Q: What does MACE-MPA-0 (machine-learned potential) give for Ca1 In2 O6 Ti1 (space group R3)?
A: The energy of formation is -2.42 eV per atom.

Task: estimate the r2SCAN meta-GGA result for Co1 Ga1 Ni2 (space group P4/mmm) (-1% strain applied along the [001] axis).
Answer: lowest optical phonon at the zone centre (negative if imaginary) 177.3 cm⁻¹

Q: What does rVV10 give for S3 Se3 Sn4 Te2 (space group P3m1)?
A: The bulk modulus is 34 GPa.

Q: What does HISS+SOC give for Cd2Si2PSbAs2 (space group C2)?
A: The mean electron mass is 0.19 electron masses.

Q: What does r²SCAN+D3(BJ) give for ZrTe2 (space group R-3m) (at 3 GPa)?
A: The lowest optical phonon at the zone centre (negative if imaginary) is 105.2 cm⁻¹.

Task: estimate the DFT-LDA result for Sc3ZnGa3Ge2 (space group P-62m).
Answer: density of states within about 0.2 eV of the Fermi level 0.459 states/eV per atom

Q: What does PBE0 give for Cd1 Cu2 S1 Se3 Si1 (space group Cm) (uniaxial ε_[100] = +1.6%, ε$_⊥$ = 0) (remark: without LO-TO splitting)?
A: The top optical phonon is 470 cm⁻¹.

Q: What does HSE06 hybrid DFT give for Sc2NbZn (space group P4/mmm)?
A: The bulk modulus is 91 GPa.

Q: What does HSE06 hybrid DFT give for Na3AgBr3I (space group Cm)?
A: The energy of formation is -1.35 eV per atom.

Task: estimate the DFT (PBEsol) result for Be1 F6 Na1 Rb2 (space group Fm-3m).
Answer: bulk modulus 46 GPa

Q: What does DFT (PBEsol) give for As1 Ga4 P1 Sb2 (space group Pmm2) (uniaxial ε_[010] = +1.5%, ε$_⊥$ = 0)?
A: The energy relative to the unstrained cell is 1.929 meV/atom and the uniaxial stress, positive in tension is 1.674 GPa.

Q: What does HSE06 hybrid DFT give for Ca3PF3 (space group P21/m)?
A: The mean electron mass is 0.57 electron masses.

Q: What does r2SCAN meta-GGA give for Ta3TiRh4 (space group I4/mmm)?
A: The volume is 15.4 Å³ per atom.

Task: estimate the HSE06 hybrid DFT result for Ag3SO4F (space group P-43m).
Answer: energy of formation -0.97 eV per atom

Q: What does DFT (PBEsol) give for CuPt-ordered Ga$_{0.5}$Al$_{0.5}$As (space group R3m)?
A: The elastic Debye temperature is 341.0 K.

Q: What does DFT (PBEsol) give for ordered Hf$_2$Ge$_{0.5}$Si$_{0.5}$ (space group I422)?
A: The density of states within about 0.4 eV of the Fermi level is 0.477 states/eV per atom.